formula  symmetry  case  method  result
GdCoNi4  Cmmm  -  PET-OMat-S (machine-learned potential)  volume 13.7 Å³/atom
In2GaSb3  P3m1, No. 156  neutral Li in an interstitial position (Li_i), 24-atom cell, from the pure elements  PBEsol  formation energy -0.32 eV